| formula | space group | case | method | remark | result |
|---|---|---|---|---|---|
| tetragonal ZrV$_2$N$_3$ | P4/nmm, tetragonal | - | PBEsol | - | density of electronic states g(E) within roughly 0.4 eV on either side of the Fermi level 0.709 states/eV per atom |
| monoclinic ordered Ge$_{0.25}$Sn$_{0.5}$Si$_{0.25}$ | Cm, monoclinic | - | r2SCAN | - | density of electronic states g(E) within roughly 0.4 eV on either side of the Fermi level 0.077 states/eV per atom; largest normal-mode wavenumber at the simulation cell's Brillouin-zone center 361.2 cm-1; mixing energy relative to GeSi$_3$ and GeSn$_3$ in the Cmme structure 72.08 meV per atom |
| monoclinic Ti$_5$Cd | P2/m, monoclinic | - | OFR2 | - | density of electronic states g(E) within roughly 0.4 eV on either side of the Fermi level 1.303 states/eV per atom |
| orthorhombic La$_4$Ga$_2$Al$_4$SnGe | Imm2, orthorhombic | - | r2SCAN | - | density of electronic states g(E) within roughly 0.4 eV on either side of the Fermi level 0.422 states/eV per atom; largest normal-mode wavenumber at the simulation cell's Brillouin-zone center 359.2 cm-1 |
| monoclinic Mo$_3$RuCN | C2, monoclinic | - | r2SCAN | - | density of electronic states g(E) within roughly 0.4 eV on either side of the Fermi level 0.630 states/eV per atom |
| Sc6Se3Te2O | C2/m | - | LDA | - | density of electronic states g(E) within roughly 0.4 eV on either side of the Fermi level 0.584 states/eV per atom |
| tetragonal Zr$_4$CuRh | P4/mmm, tetragonal | - | PBEsol | - | density of electronic states g(E) within roughly 0.4 eV on either side of the Fermi level 0.801 states/eV per atom; largest normal-mode wavenumber at the simulation cell's Brillouin-zone center 227.5 cm-1 |
| monoclinic Y$_4$Hf$_3$ZrPb$_4$ | C2/m, monoclinic | keeping the Y$_4$Hf$_3$ZrSb$_4$ lattice | PBEsol | - | density of electronic states g(E) within roughly 0.4 eV on either side of the Fermi level 1.052 states/eV per atom |
| tetragonal Ba$_2$CuO$_2$Se | P4/mmm, tetragonal | - | r2SCAN | doubtful | density of electronic states g(E) within roughly 0.4 eV on either side of the Fermi level 0.366 states/eV per atom |
| Mn3Si | P4/mmm | - | r²SCAN+SOC | - | density of electronic states g(E) within roughly 0.4 eV on either side of the Fermi level 0.817 states/eV per atom; maximum on-site orbital magnetic moment (absolute value) 0.010 μ_B |
| Pd2Ag2Ga | Fmmm | - | r2SCAN | - | density of electronic states g(E) within roughly 0.4 eV on either side of the Fermi level 0.267 states/eV per atom; largest normal-mode wavenumber at the simulation cell's Brillouin-zone center 223.4 cm-1 |
| tetragonal Ti$_4$SnGeAs$_2$Te$_4$ | I$\bar{4}$2m, tetragonal | - | LDA | - | density of electronic states g(E) within roughly 0.4 eV on either side of the Fermi level 0.536 states/eV per atom; largest normal-mode wavenumber at the simulation cell's Brillouin-zone center 273.7 cm-1 |
| orthorhombic ScNi$_4$Al | Cmmm, orthorhombic | - | WC | - | density of electronic states g(E) within roughly 0.4 eV on either side of the Fermi level 0.692 states/eV per atom |
| rhombohedral VPd$_3$ | R$\bar{3}$m, rhombohedral | - | PBEsol+SOC | - | density of electronic states g(E) within roughly 0.4 eV on either side of the Fermi level 1.045 states/eV per atom; maximum spin magnetic moment on a single atom 1.321 μ_B; maximum on-site orbital magnetic moment (absolute value) 0.024 μ_B |
| Ti3Nb3W2Al4 | I4/mmm | - | optB86b-vdW | - | density of electronic states g(E) within roughly 0.4 eV on either side of the Fermi level 0.778 states/eV per atom |
| CdNSe2S | P-1 | - | HSE06+D3(BJ) | - | density of electronic states g(E) within roughly 0.4 eV on either side of the Fermi level 0.136 states/eV per atom; mixing energy relative to CdNSe$_3$ and CdNS$_3$ in the R$\bar{3}$ structure -4.276 meV per atom |